Relaxed structures from a DFT study of interstitial H near the interface of SiO2 on Si0.5Ge0.5(001) strained to Si

They can include metastable forms and reference structures, such as a clean host or a free molecule. Learned potentials proposed many of the starting structures, and made any amorphous part.

A periodic cell (Ge44H7O69Si89, charge +1), relaxed in r2SCAN:
209
Lattice="10.8886 0 0 0 10.8886 0 0.5626 0.159 30.5215" pbc="T T T"
O 8.439 2.736 0.231
O 2.901 8.177 0.159
Si 4.422 4.105 0.634
Si 1.315 1.233 0.696
Si 7.345 1.588 0.74
Si 1.782 7.112 0.712
Si 9.119 9.098 0.746
Si 3.984 9.353 0.667
Si 7.492 7.339 0.775
Si 9.466 3.848 0.91
Si 2.838 5.351 1.895
Ge 0.112 8.222 1.97
Ge 5.636 8.233 1.976
Si 2.816 10.895 2.01
Ge 5.75 2.783 2.055
Si 8.286 5.509 2.054
Si 8.296 10.841 2.107
Ge 0.122 2.631 2.179
Ge 4.215 6.771 3.33
Ge 4.232 1.389 3.372
Si 1.534 4.076 3.419
Si 1.499 9.551 3.428
Si 7.005 4.156 3.506
Ge 9.709 6.79 3.465
Si 6.897 9.576 3.493
Ge 9.627 1.272 3.567
Si 2.902 2.766 4.804
Si 2.872 8.175 4.756
Si 8.313 8.212 4.813
Si 8.322 2.763 4.872
Ge 0.177 5.394 4.875
Ge 5.55 5.432 4.864
Ge 0.148 10.806 4.932
Ge 5.537 10.899 4.887
Ge 1.555 1.38 6.231
Ge 1.57 6.82 6.234
Ge 6.977 6.834 6.234
Si 4.157 9.51 6.23
Ge 6.964 1.397 6.266
Si 4.189 4.085 6.265
Si 9.664 4.064 6.274
Si 9.617 9.493 6.293
Si 8.3 5.412 7.631
Ge 5.575 8.214 7.649
Si 2.841 10.853 7.639
Ge 0.162 2.738 7.676
Ge 5.585 2.775 7.676
Si 2.866 5.426 7.664
Ge 0.149 8.172 7.66
Si 8.29 10.87 7.662
Ge 4.178 1.358 9.029
Ge 9.646 6.768 9.046
Ge 9.634 1.351 9.082
Si 1.542 4.082 9.069
Si 6.984 4.102 9.074
Ge 4.204 6.811 9.077
Si 1.511 9.533 9.061
Si 6.946 9.552 9.067
Si 8.295 8.172 10.407
Si 2.883 2.746 10.459
Si 8.303 2.759 10.485
Ge 5.601 5.42 10.488
Ge 11.027 5.383 10.467
Si 2.852 8.212 10.465
Ge 11.023 10.845 10.492
Ge 5.549 10.893 10.462
Si 9.591 9.483 11.829
Ge 1.557 1.361 11.868
Ge 6.909 1.408 11.886
Si 4.216 4.072 11.879
Si 9.657 4.069 11.898
Ge 1.534 6.782 11.856
Ge 7.003 6.819 11.883
Si 4.165 9.574 11.87
Ge 10.952 8.118 13.22
Ge 5.58 8.247 13.212
Si 8.212 10.807 13.183
Ge 11.062 2.729 13.278
Si 2.903 5.414 13.264
Si 8.335 5.418 13.299
Si 2.859 10.89 13.335
Ge 5.554 2.795 13.386
Ge 9.594 1.249 14.513
Ge 4.26 6.852 14.633
Si 1.451 9.445 14.565
Si 1.585 4.078 14.663
Si 6.906 9.543 14.682
Ge 4.164 1.395 14.838
Si 7.012 4.149 14.753
Ge 9.635 6.782 14.77
Si 10.926 10.72 15.869
Si 8.363 2.659 15.976
Si 2.795 8.169 15.976
Ge 11.121 5.388 16.099
Ge 5.805 5.709 16.127
Si 8.257 8.238 16.088
Si 3.011 2.994 16.231
Ge 5.607 10.884 16.192
O 1.073 0.888 16.575
Si 10.07 3.612 17.25
Si 7.307 1.162 17.432
Si 4.224 4.599 17.366
Si 1.824 6.579 17.402
Si 3.966 9.599 17.375
Si 9.431 9.752 17.379
Si 0.79 2.003 17.718
O 2.286 2.652 17.721
Ge 6.933 7.183 17.776
O 3.063 5.635 17.919
O 8.405 10.926 17.925
H 3.05 10.552 18.063
O 5.008 3.967 18.646
H 9.651 4.001 18.608
O 6.8 1.998 18.74
O 1.109 7.204 18.725
O 9.992 8.959 18.705
Si 5.331 8.55 18.905
O 11.187 1.202 19.039
Si 6.321 3.4 19.39
O 7.547 4.469 19.415
Si 10.634 7.663 19.449
O 9.592 6.409 19.475
Si 8.008 6.023 19.64
O 5.932 9.848 19.744
O 4.76 7.526 20.067
Si 10.908 1.248 20.625
O 5.854 3.114 20.898
O 11.044 8.132 20.946
O 9.322 1.202 21.014
O 0.664 2.621 21.15
O 7.72 6.326 21.226
Si 5.627 10.422 21.232
O 0.685 10.788 21.248
O 4.627 0.8 21.284
O 3.254 3 21.505
Si 4.704 2.354 21.732
Si 4.564 7.683 21.671
O 1.577 4.99 21.895
Si 10.912 9.447 21.875
O 7.018 10.927 21.858
Si 1.772 3.368 22.044
O 3.035 7.295 22.031
Si 8.579 0.259 22.116
O 4.931 9.214 22.074
O 9.327 9.712 22.113
O 5.52 6.69 22.515
Si 7.018 6.109 22.669
Si 2.303 6.094 22.825
O 6.987 4.554 23.147
O 5.186 2.534 23.275
O 0.745 9.185 23.292
O 8.731 0.93 23.577
O 1.505 2.846 23.551
O 3.44 5.263 23.631
O 7.762 6.957 23.84
O 1.293 6.702 23.932
Si 6.196 3.498 24.096
H 1.979 3.252 24.282
Si 0.65 8.085 24.457
O 10.019 7.81 24.871
Si 8.062 1.19 25.01
O 7.189 2.552 24.954
O 5.336 4.368 25.167
Si 3.917 5.118 25.15
Si 8.573 7.22 25.205
O 7.147 10.79 25.446
O 2.748 4.21 25.831
O 1.421 8.641 25.758
O 4.041 6.567 25.854
O 8.738 5.804 26.005
O 9.284 1.428 26.052
O 7.847 8.313 26.168
O 5.343 8.875 26.338
Si 6.838 9.549 26.45
H 2.959 10.525 26.501
O 0.781 2.631 26.648
Si 4.519 7.627 26.972
Si 2.149 9.402 26.969
Si 10.166 2.21 27.14
Si 2.059 3.502 27.099
O 9.426 3.618 27.511
Si 8.988 5.183 27.471
O 3.143 8.246 27.658
O 3.162 2.584 27.829
O 5.323 4.143 27.924
O 6.964 10.164 27.951
O 1.627 4.691 28.121
O 5.399 6.815 28.066
O 1.077 9.905 28.071
O 5.425 1.443 28.248
O 10.223 6.041 28.161
O 7.636 5.36 28.329
O 10.372 1.176 28.38
Si 4.607 2.806 28.52
Si 6.051 5.43 28.61
H 2.137 7.292 28.861
Si 6.222 0.248 29.01
Si 0.596 5.521 29.01
Si 11.018 10.75 29.086
O 1.606 6.821 29.566
O 9.904 9.731 29.686
O 7.317 0.973 29.946
H 7.758 7.256 29.867
O 5.163 10.238 29.854
O 4.442 3.114 30.105
H 2.423 2.283 30.193
O 5.793 5.355 30.213
O 11 4.749 30.305
O 0.963 0.304 30.392

A periodic cell (Ge44H7O69Si89, charge +1), relaxed in r2SCAN:
209
Lattice="10.8886 0 0 0 10.8886 0 0.5626 0.159 30.5215" pbc="T T T"
O 2.866 8.144 0.111
O 8.383 2.643 0.239
Si 4.393 4.127 0.613
Si 1.708 7.058 0.565
Si 3.943 9.296 0.61
Si 1.294 1.182 0.693
Si 7.284 1.535 0.775
Si 9.447 3.77 0.818
Si 7.474 7.319 0.768
Si 9.115 9.059 0.899
Si 2.811 5.383 1.859
Ge 5.706 2.783 2.038
Si 8.311 5.469 1.989
Ge 0.175 8.191 1.976
Ge 5.61 8.222 1.951
Si 2.814 10.852 1.982
Ge 0.123 2.632 2.143
Si 8.27 10.84 2.163
Ge 4.208 1.373 3.349
Ge 4.203 6.75 3.309
Si 1.54 4.077 3.384
Ge 9.696 6.775 3.43
Si 1.499 9.55 3.434
Si 7.01 4.144 3.465
Si 6.868 9.541 3.5
Ge 9.652 1.276 3.563
Si 2.878 8.164 4.744
Si 2.887 2.757 4.783
Si 8.324 2.762 4.849
Ge 0.176 5.386 4.846
Ge 5.558 5.424 4.832
Si 8.302 8.184 4.802
Ge 0.156 10.805 4.935
Ge 5.521 10.896 4.874
Ge 1.556 1.381 6.229
Ge 6.966 1.391 6.242
Si 4.195 4.074 6.234
Ge 1.568 6.81 6.214
Ge 6.973 6.815 6.226
Si 4.153 9.502 6.222
Si 9.664 4.064 6.255
Si 9.615 9.479 6.271
Si 2.872 5.416 7.639
Si 8.304 5.404 7.621
Ge 0.151 8.165 7.642
Ge 5.577 8.208 7.634
Si 2.843 10.85 7.63
Si 8.292 10.862 7.64
Ge 0.161 2.74 7.664
Ge 5.589 2.769 7.655
Ge 4.186 1.354 9.015
Ge 9.652 6.763 9.032
Si 1.512 9.527 9.047
Ge 9.635 1.346 9.063
Si 1.549 4.08 9.052
Si 6.987 4.093 9.059
Ge 4.205 6.803 9.058
Si 6.951 9.547 9.05
Si 2.891 2.744 10.443
Si 2.857 8.208 10.449
Si 8.303 8.17 10.391
Ge 5.558 10.891 10.448
Si 8.308 2.754 10.469
Ge 5.607 5.418 10.471
Ge 11.038 5.382 10.454
Ge 11.027 10.843 10.475
Ge 1.543 6.782 11.844
Si 9.598 9.482 11.814
Ge 1.565 1.359 11.852
Ge 6.917 1.405 11.873
Si 4.224 4.071 11.864
Si 9.667 4.066 11.882
Ge 7.011 6.817 11.866
Si 4.173 9.571 11.854
Ge 10.962 8.119 13.206
Ge 5.591 8.248 13.198
Si 8.223 10.807 13.17
Ge 11.074 2.729 13.263
Si 2.915 5.415 13.251
Si 8.346 5.418 13.283
Si 2.87 10.89 13.319
Ge 5.565 2.797 13.371
Ge 9.607 1.249 14.499
Si 1.462 9.446 14.55
Ge 4.275 6.851 14.619
Si 1.597 4.08 14.65
Si 7.025 4.151 14.739
Si 6.919 9.544 14.67
Ge 4.177 1.397 14.82
Ge 9.647 6.782 14.757
Si 10.941 10.725 15.857
Si 8.38 2.662 15.961
Si 2.809 8.17 15.958
Ge 11.135 5.389 16.088
Ge 5.824 5.714 16.116
Si 8.276 8.243 16.075
Si 3.03 2.999 16.214
Ge 5.622 10.892 16.177
O 1.089 0.896 16.556
Si 10.085 3.612 17.24
Si 7.323 1.17 17.421
Si 4.242 4.604 17.355
Si 1.84 6.583 17.387
Si 3.979 9.606 17.352
Si 9.448 9.758 17.369
Si 0.812 2.006 17.706
O 2.306 2.657 17.704
Ge 6.954 7.191 17.765
O 3.078 5.638 17.904
O 8.419 10.932 17.913
H 3.061 10.556 18.041
O 5.027 3.975 18.637
H 9.658 4 18.596
O 6.824 2.014 18.728
O 1.129 7.216 18.708
O 10.009 8.968 18.697
Si 5.348 8.562 18.878
O 11.228 1.202 19.03
Si 6.34 3.413 19.383
O 7.562 4.488 19.416
Si 10.656 7.673 19.439
O 9.616 6.418 19.46
Si 8.031 6.04 19.639
O 5.944 9.861 19.718
O 4.774 7.534 20.033
Si 10.947 1.241 20.616
O 5.879 3.125 20.891
O 11.069 8.136 20.936
O 9.358 1.186 20.99
O 0.696 2.612 21.153
O 7.762 6.352 21.229
Si 5.656 10.42 21.215
O 0.728 10.784 21.242
O 4.67 0.807 21.29
O 3.286 2.994 21.518
Si 4.581 7.684 21.637
Si 4.742 2.361 21.738
O 7.06 10.897 21.834
O 1.606 4.983 21.893
Si 10.96 9.445 21.877
O 3.054 7.29 21.996
O 4.952 9.212 22.049
Si 8.615 0.255 22.099
Si 1.801 3.362 22.05
O 9.379 9.717 22.137
O 5.536 6.686 22.471
Si 7.036 6.132 22.662
Si 2.349 6.087 22.81
O 7.026 4.575 23.136
O 5.239 2.546 23.276
O 0.811 9.173 23.283
O 8.748 0.961 23.545
O 1.532 2.847 23.559
O 3.499 5.26 23.601
O 1.37 6.697 23.94
O 7.721 6.996 23.859
Si 6.238 3.525 24.094
H 2.007 3.257 24.288
Si 0.689 8.067 24.444
O 10.045 7.754 24.764
Si 8.111 1.228 24.989
O 7.241 2.589 24.955
Si 3.96 5.15 25.131
O 5.378 4.393 25.163
Si 8.603 7.23 25.186
O 7.207 10.835 25.461
O 2.788 4.25 25.813
O 4.09 6.612 25.804
O 1.372 8.625 25.79
O 9.356 1.443 26.009
O 8.729 5.826 26.004
O 7.99 8.377 26.178
O 5.464 8.875 26.279
Si 6.924 9.569 26.432
H 2.829 10.616 26.402
O 0.813 2.691 26.638
Si 4.574 7.669 26.927
Si 2.168 9.422 26.935
Si 10.199 2.271 27.093
Si 2.094 3.57 27.095
O 9.402 3.633 27.462
Si 9.005 5.212 27.472
O 3.267 8.393 27.567
O 3.188 2.604 27.791
O 5.365 4.135 27.918
O 5.436 6.828 28.022
O 7.049 10.157 27.969
O 1.675 4.749 28.109
O 10.239 6.052 28.147
O 1.099 9.925 28.08
O 10.391 1.218 28.345
O 5.446 1.441 28.267
O 7.657 5.382 28.345
Si 4.619 2.816 28.508
Si 6.066 5.445 28.594
Si 6.205 0.215 29.007
Si 0.611 5.528 29.034
Si 11.074 10.827 29.03
H 8.998 9.712 29.1
O 9.818 9.796 29.622
O 1.415 6.727 29.764
H 7.792 7.334 29.833
O 5.132 10.178 29.79
O 7.306 0.855 29.995
H 2.404 2.119 30.1
O 4.408 3.13 30.087
O 10.895 4.475 30.088
O 5.786 5.369 30.197
O 0.842 0.253 30.449

A periodic cell (Ge44H7O69Si89, charge -1), relaxed in r2SCAN:
209
Lattice="10.8886 0 0 0 10.8886 0 0.5626 0.159 30.5215" pbc="T T T"
O 8.43 2.737 0.214
O 2.931 8.184 0.193
Si 4.377 4.123 0.626
Si 1.756 7.089 0.617
Si 1.324 1.231 0.676
Si 7.37 1.587 0.727
Si 9.482 3.942 0.701
Si 3.986 9.355 0.659
Si 7.517 7.342 0.779
Si 9.159 9.088 0.758
Si 2.848 5.416 1.908
Ge 5.759 2.802 2.017
Si 8.319 5.502 2.025
Ge 0.175 8.232 1.97
Ge 5.665 8.261 1.964
Si 2.82 10.898 2.009
Ge 0.141 2.742 2.053
Si 8.335 10.854 2.101
Ge 4.244 1.41 3.345
Ge 4.251 6.79 3.324
Si 1.555 4.103 3.389
Ge 9.73 6.809 3.432
Si 1.503 9.57 3.436
Ge 9.692 1.343 3.487
Si 7.022 4.173 3.476
Si 6.927 9.596 3.482
Si 2.897 8.194 4.744
Si 2.912 2.786 4.781
Si 8.352 2.781 4.829
Ge 0.189 5.409 4.85
Ge 5.58 5.453 4.849
Si 8.338 8.221 4.796
Ge 5.551 0.029 4.864
Ge 0.164 10.864 4.905
Ge 1.577 1.403 6.223
Ge 6.992 1.413 6.232
Si 4.208 4.106 6.24
Ge 1.587 6.831 6.211
Ge 7.005 6.847 6.224
Si 4.177 9.528 6.218
Si 9.68 4.082 6.253
Si 9.638 9.528 6.26
Ge 5.609 2.79 7.647
Si 2.881 5.438 7.647
Si 8.322 5.425 7.621
Ge 0.169 8.197 7.629
Ge 5.596 8.228 7.633
Si 2.86 10.869 7.628
Si 8.304 10.885 7.642
Ge 0.178 2.759 7.661
Ge 4.203 1.376 9.012
Ge 9.669 6.79 9.026
Si 1.527 9.544 9.047
Ge 9.65 1.366 9.064
Si 1.558 4.097 9.058
Si 7 4.112 9.059
Ge 4.219 6.824 9.061
Si 6.964 9.564 9.053
Si 2.901 2.757 10.445
Si 8.312 8.183 10.395
Si 8.317 2.768 10.472
Ge 5.613 5.429 10.474
Ge 11.043 5.4 10.455
Si 2.866 8.221 10.454
Ge 5.564 10.904 10.45
Ge 11.034 10.853 10.477
Si 9.605 9.492 11.822
Ge 1.572 1.368 11.854
Ge 6.926 1.414 11.879
Si 4.231 4.082 11.871
Si 9.671 4.081 11.885
Ge 1.55 6.792 11.851
Ge 7.017 6.826 11.87
Si 4.179 9.584 11.859
Ge 10.961 8.123 13.216
Ge 5.59 8.252 13.203
Si 8.227 10.812 13.182
Ge 11.074 2.735 13.264
Si 2.915 5.419 13.259
Si 8.345 5.423 13.292
Si 2.869 10.896 13.325
Ge 5.568 2.801 13.379
Ge 9.611 1.256 14.512
Ge 4.272 6.856 14.629
Si 1.459 9.451 14.56
Si 1.595 4.079 14.656
Si 6.917 9.542 14.677
Ge 4.176 1.398 14.829
Si 7.025 4.153 14.751
Ge 9.643 6.782 14.77
Si 10.934 10.72 15.871
Si 8.375 2.659 15.979
Si 2.797 8.168 15.97
Ge 11.127 5.379 16.099
Ge 5.815 5.711 16.128
Si 8.256 8.23 16.093
Si 3.02 2.994 16.224
Ge 5.615 10.882 16.186
O 1.08 0.874 16.6
Si 10.084 3.599 17.262
Si 7.313 1.159 17.429
Si 4.231 4.598 17.36
Si 1.826 6.577 17.399
Si 3.973 9.595 17.365
Si 9.434 9.744 17.375
Si 0.809 1.991 17.743
O 2.3 2.651 17.717
Ge 6.935 7.177 17.793
O 3.069 5.635 17.912
O 8.414 10.925 17.922
H 3.06 10.551 18.054
O 5.01 3.962 18.64
H 9.659 3.999 18.615
O 6.799 1.993 18.736
O 1.105 7.196 18.721
O 9.995 8.949 18.698
Si 5.319 8.54 18.905
O 0.352 1.196 19.076
Si 6.316 3.391 19.396
O 7.545 4.459 19.413
O 9.588 6.401 19.472
Si 10.631 7.655 19.454
Si 8.006 6.01 19.668
O 5.917 9.839 19.737
O 4.731 7.519 20.055
Si 10.931 1.22 20.662
O 5.847 3.104 20.898
O 11.035 8.117 20.946
O 9.332 1.172 20.992
O 0.682 2.585 21.21
Si 5.618 10.406 21.233
O 4.626 0.789 21.284
O 7.736 6.288 21.255
O 0.685 10.75 21.287
O 3.262 2.982 21.54
Si 4.551 7.657 21.668
Si 4.715 2.34 21.76
O 7.018 10.909 21.832
Si 10.896 9.409 21.913
O 1.577 4.956 21.967
O 3.036 7.239 22.038
Si 8.577 0.247 22.108
Si 1.786 3.337 22.116
O 4.915 9.195 22.06
O 9.309 9.691 22.106
O 5.519 6.666 22.482
Si 7.013 6.1 22.706
Si 2.334 6.053 22.892
O 6.963 4.55 23.19
O 5.224 2.497 23.286
O 0.696 9.118 23.327
O 8.729 0.949 23.542
O 1.537 2.785 23.607
O 3.46 5.206 23.685
O 7.726 6.987 23.852
O 1.364 6.691 23.998
Si 6.194 3.477 24.149
H 1.907 3.223 24.381
Si 0.646 8.035 24.53
O 10.031 7.63 24.869
Si 8.089 1.169 25.008
O 7.217 2.534 24.969
O 5.297 4.292 25.217
Si 3.884 5.075 25.238
Si 8.553 7.153 25.245
O 7.174 10.764 25.399
O 1.366 8.683 25.797
O 2.693 4.211 25.921
O 4.054 6.552 25.859
O 9.326 1.337 26.024
O 8.541 5.712 25.987
O 7.951 8.334 26.187
O 5.44 8.815 26.201
Si 6.884 9.53 26.422
H 2.832 10.627 26.411
O 0.779 2.545 26.606
Si 4.55 7.659 26.934
Si 2.16 9.452 26.975
Si 10.167 2.17 27.128
Si 2.028 3.415 27.184
O 9.341 3.533 27.417
Si 8.915 5.109 27.468
H 1.336 6.521 27.614
O 3.286 8.432 27.575
O 3.197 2.442 27.761
O 5.18 4.188 27.924
O 6.94 10.166 27.919
O 5.44 6.854 28.032
O 10.08 6.009 28.066
O 1.128 9.958 28.117
O 5.505 1.497 28.277
O 7.552 5.224 28.34
O 10.344 1.155 28.391
O 1.56 4.339 28.379
Si 4.575 2.797 28.517
Si 5.988 5.435 28.599
Si 0.72 5.746 28.747
Si 6.242 0.251 29.009
Si 11.015 10.748 29.106
O 9.91 9.708 29.693
O 1.533 6.711 29.861
H 7.772 7.244 29.875
O 5.17 10.265 29.86
O 7.363 0.911 29.964
H 2.474 2.158 30.108
O 4.411 3.111 30.109
O 10.788 4.868 30.064
O 5.719 5.386 30.205
O 0.887 0.317 30.459

A periodic cell (Ge44H7O69Si89, charge -1), relaxed in r2SCAN:
209
Lattice="10.8886 0 0 0 10.8886 0 0.5626 0.159 30.5215" pbc="T T T"
Si 1.526 7.68 0.143
O 3.161 7.998 0.16
O 8.434 2.671 0.296
Si 1.329 1.246 0.725
Si 4.333 4.184 0.688
Si 4.058 9.288 0.657
Si 7.307 1.565 0.773
Si 7.527 7.338 0.796
Si 9.146 9.107 0.772
Si 9.501 3.792 0.873
Si 2.662 5.466 1.783
Ge 5.72 2.806 2.036
Si 8.339 5.479 2.026
Ge 0.149 8.198 1.985
Ge 5.671 8.193 2.023
Si 2.82 10.822 1.986
Si 8.279 10.821 2.124
Ge 0.167 2.648 2.216
Ge 4.242 1.349 3.343
Ge 4.169 6.685 3.264
Si 1.647 4.076 3.401
Si 1.512 9.516 3.439
Si 7.034 4.133 3.484
Ge 9.763 6.744 3.453
Si 6.937 9.525 3.525
Ge 9.653 1.254 3.552
Si 2.911 8.131 4.734
Si 2.925 2.717 4.807
Ge 5.563 5.422 4.823
Si 8.363 8.157 4.82
Si 8.348 2.741 4.859
Ge 0.23 5.337 4.857
Ge 0.172 10.789 4.931
Ge 5.554 10.867 4.876
Ge 1.581 1.347 6.24
Ge 6.985 1.371 6.25
Si 4.229 4.053 6.241
Ge 1.595 6.79 6.218
Ge 6.999 6.789 6.223
Si 4.174 9.474 6.218
Si 9.696 4.041 6.265
Si 9.65 9.465 6.289
Si 2.895 5.393 7.644
Si 8.327 5.381 7.625
Ge 5.604 8.185 7.633
Si 2.864 10.813 7.638
Si 8.311 10.842 7.649
Ge 0.188 2.713 7.673
Ge 5.615 2.751 7.668
Ge 0.184 8.144 7.653
Ge 4.203 1.333 9.017
Ge 9.672 6.744 9.037
Ge 9.658 1.325 9.073
Si 1.57 4.058 9.06
Si 7.013 4.071 9.07
Ge 4.229 6.782 9.062
Si 1.539 9.498 9.064
Si 6.969 9.524 9.057
Si 8.321 8.147 10.399
Si 2.91 2.721 10.45
Si 8.332 2.731 10.482
Ge 5.626 5.395 10.478
Ge 11.055 5.36 10.461
Si 2.881 8.18 10.464
Ge 11.046 10.818 10.485
Ge 5.572 10.868 10.453
Si 9.613 9.46 11.823
Ge 1.581 1.338 11.861
Ge 6.933 1.381 11.88
Si 9.684 4.047 11.894
Si 4.241 4.051 11.872
Ge 1.559 6.756 11.855
Ge 7.026 6.795 11.875
Si 4.191 9.551 11.866
Ge 10.974 8.095 13.216
Ge 5.606 8.226 13.21
Si 8.237 10.784 13.181
Ge 11.09 2.709 13.273
Si 2.928 5.389 13.263
Si 8.359 5.397 13.295
Si 2.882 10.868 13.33
Ge 5.58 2.775 13.379
Ge 9.62 1.23 14.509
Ge 4.283 6.831 14.631
Si 1.47 9.425 14.56
Si 1.609 4.057 14.665
Si 6.931 9.522 14.681
Ge 4.188 1.38 14.83
Si 7.035 4.13 14.751
Ge 9.656 6.762 14.771
Si 10.948 10.702 15.868
Si 8.39 2.64 15.973
Si 2.811 8.146 15.971
Ge 11.144 5.369 16.103
Ge 5.83 5.693 16.13
Si 8.278 8.218 16.093
Si 3.04 2.977 16.228
Ge 5.633 10.871 16.186
O 1.096 0.867 16.58
Si 10.094 3.591 17.254
Si 7.331 1.149 17.429
Si 4.248 4.584 17.368
Si 1.843 6.562 17.407
Si 3.984 9.587 17.355
Si 9.453 9.736 17.376
Si 0.82 1.984 17.721
O 2.315 2.632 17.721
Ge 6.951 7.171 17.788
O 3.084 5.617 17.924
O 8.428 10.912 17.928
H 3.07 10.537 18.051
H 9.668 3.978 18.612
O 6.83 1.994 18.736
O 5.032 3.957 18.653
O 1.128 7.188 18.732
O 10.015 8.946 18.706
Si 5.334 8.541 18.892
O 11.236 1.184 19.048
Si 6.344 3.389 19.398
O 7.566 4.464 19.437
O 9.611 6.401 19.486
Si 10.655 7.655 19.458
Si 8.025 6.021 19.664
O 5.922 9.842 19.732
O 4.737 7.523 20.044
Si 10.938 1.23 20.632
O 5.878 3.088 20.9
O 9.345 1.175 20.984
O 11.059 8.13 20.951
O 0.683 2.604 21.168
O 7.747 6.33 21.249
Si 5.636 10.403 21.23
O 4.646 0.787 21.306
O 0.713 10.774 21.263
O 3.273 2.985 21.488
Si 4.722 2.347 21.746
Si 4.552 7.665 21.652
O 7.043 10.889 21.827
O 1.599 4.968 21.912
Si 10.939 9.435 21.9
O 3.028 7.276 22.019
Si 8.596 0.255 22.104
Si 1.799 3.349 22.061
O 4.935 9.192 22.06
O 9.356 9.713 22.134
O 5.509 6.657 22.463
Si 7.011 6.112 22.684
Si 2.32 6.077 22.846
O 6.991 4.553 23.143
O 5.189 2.549 23.284
O 0.779 9.165 23.306
O 8.722 0.98 23.532
O 1.558 2.808 23.56
O 3.461 5.266 23.654
O 1.304 6.685 23.936
O 7.684 6.982 23.87
Si 6.196 3.516 24.117
H 2.009 3.214 24.31
Si 0.642 8.057 24.474
O 9.991 7.752 24.761
Si 8.073 1.204 24.99
O 7.192 2.562 24.952
O 5.346 4.395 25.176
Si 3.905 5.118 25.195
Si 8.554 7.225 25.216
O 7.162 10.795 25.384
O 2.756 4.146 25.812
O 1.343 8.592 25.805
O 3.993 6.569 25.89
O 9.308 1.425 26
O 8.685 5.816 26.012
O 7.93 8.375 26.175
O 5.412 8.836 26.229
H 2.83 10.589 26.27
Si 6.858 9.569 26.419
O 0.755 2.621 26.666
Si 2.12 9.48 26.915
Si 4.512 7.682 26.96
Si 10.128 2.223 27.139
Si 2.028 3.512 27.12
O 9.339 3.611 27.445
Si 8.941 5.187 27.49
O 3.224 8.458 27.578
O 3.125 2.599 27.872
O 5.243 4.199 27.937
O 1.045 10.106 27.949
O 6.932 10.224 27.9
O 1.584 4.74 28.043
O 5.393 6.87 28.055
O 10.163 6.02 28.171
O 5.411 1.494 28.279
O 7.574 5.357 28.327
O 10.244 1.198 28.384
Si 4.571 2.849 28.562
Si 5.995 5.473 28.637
Si 6.219 0.282 29.009
Si 0.58 5.537 29.023
Si 10.989 10.808 29.072
O 1.438 6.742 29.623
O 9.942 9.736 29.701
O 7.335 0.972 29.941
H 7.767 7.255 29.892
O 5.206 10.249 29.866
H 1.697 9.081 29.972
O 4.438 3.154 30.14
O 10.924 4.504 30.126
O 5.754 5.392 30.237
H 2.515 2.301 30.281
O 0.893 0.462 30.359
